Within r²SCAN+rVV10, BaP<sub>15</sub> (P-1) is found to have a bulk modulus of 31 GPa.
Within DFT (r2SCAN), Mn<sub>2</sub>TaAl (Fm-3m) is found to have a bulk modulus of 112 GPa.
Within DFT (r2SCAN), Nb<sub>4</sub>Cr<sub>2</sub>Si<sub>5</sub> (Ibam) is found to have a bulk modulus of 173 GPa.
ScRhPdSn (F-43m) was studied in DFT (r2SCAN), where its bulk modulus equals 154 GPa.
BaPt(AsO<sub>4</sub>)<sub>2</sub> (P-3) was studied in DFT (r2SCAN), where its bulk modulus equals 57 GPa.
Within DFT (r2SCAN), LaY2S3 (P-3m1) is found to have a bulk modulus of 93 GPa.
Within DFT (r2SCAN), YNiGa<sub>3</sub>Ge (I4mm) is found to have a bulk modulus of 93 GPa.
CaLaCuZn (F-43m) was studied in DFT (r2SCAN), where its bulk modulus equals 48 GPa.